Computed values

| Crystal | Symmetry | Functional | Remark | Calculated energy band gap [eV] |
|---|---|---|---|---|
| triclinic C30H26Cu3N4O10 | P-1 | HSE06 | - | 2.07 |
| triclinic Ni5Pt6 | P1 | HSE06 | - | 0.00 |
| monoclinic InAs3O9 | Cc | HSE06 | - | 4.54 |
| orthorhombic BaCa2WN4 | Pmn21 | HSE06 | - | 3.56 |
| rhombohedral Li4PmTb3Te8 | R-3m | HSE06 | 4f levels left out | 1.44 |
| tetragonal SrRh4Sn2 | P42/mnm | r2SCAN | - | 0.00 |
| monoclinic VP4O12 | C2/c | r2SCAN+U | - | 1.44 |
| orthorhombic Na2CuAlAs2 | Ibam | HSE06 | - | 1.42 |
| tetragonal Cs2PdH4 | P42/mnm | HSE06 | - | 4.22 |
| trigonal TlMnMoF6 | P-31c | HSE06 | - | 4.03 |
| Nd5Cu5O13 | P2/m | HSE06 | 4f levels left out | 0.29 |
| ScMn2Al10 | Cmcm | r2SCAN | - | 0.00 |
| trigonal Rb3KHg2F9 | P-3m1 | HSE06 | - | 0.00 |
| Ba2CuO2F | R-3m | HSE06 | - | 3.85 |
| Mg9Sn5 | R-3 | HSE06 | - | 0.00 |
| tetragonal Sr2Pt4Zn3Sb | P-4m2 | r2SCAN | - | 0.00 |
| orthorhombic Cs2NaLiSe2 | Ibam | HSE06 | - | 3.27 |
| monoclinic Na4ZnPd3O8 | C2/m | HSE06 | - | 1.61 |
| orthorhombic SrIrSn2 | Cmcm | r2SCAN | - | 0.00 |
| K2CeI4Cl2 | C2/m | HSE06 | - | 1.74 |
| triclinic Cs2P | P-1 | HSE06 | - | 0.00 |
| CaZrSi2O7 | C2 | HSE06 | - | 6.59 |
| C14H17BF2N4 | P-1 | HSE06 | - | 1.42 |
| monoclinic Ba5Bi2O9(O2) | C2 | HSE06 | - | 2.66 |
| C12H8N2O4Zn | Fdd2 | HSE06 | - | 4.73 |
| hexagonal TiCo6Sn6 | P6/mmm | r2SCAN | - | 0.00 |
| tetragonal LaY2In2 | P4/mbm | r2SCAN | - | 0.00 |
| triclinic CuFeICl3 | P1 | r2SCAN+U+rVV10 | - | 1.05 |
| triclinic C16H10F4I2N6O2 | P-1 | HSE06 | - | 3.54 |
| rhombohedral Zr6CI12 | R-3 | HSE06 | - | 0.62 |
| monoclinic Co2PdSe6 | C2/m | HSE06 | - | 0.00 |
| Sr2Cu5F14 | C2/c | HSE06 | - | 4.46 |